non-crystalline In–Ga–Zn oxide with [In]:[Ga]:[Zn] = 1:2:1, O atom (of a hydroxyl; neighbours Ga at 1.87 Å (which has 4 O), In at 2.21 Å (6 O), Zn at 2.30 Å (5 O); H at 0.977 Å; 0.98 Å from the defect) at interstitial H (charge +1; as a hydroxyl; nearest metals Ga at 2.4 Å, Zn at 2.7 Å, In at 2.7 Å, Ga at 2.8 Å and In at 3.0 Å), 1 eV smearing, energy calibration from the experimental ZnO peak position | r2SCAN with half a core hole (remark: such values missed their lab check; a learned potential made the glass) | O K-edge onset energy (σ = 0.25 Mb) 534.75 eV | E_centroid (O K-edge XAS, 528–548 eV) 540.26 eV | O K-edge XAS peak position (1st of 2 peaks) 538.9 eV | energy of the 2nd of 2 maxima in the oxygen K-edge X-ray absorption spectrum 541.4 eV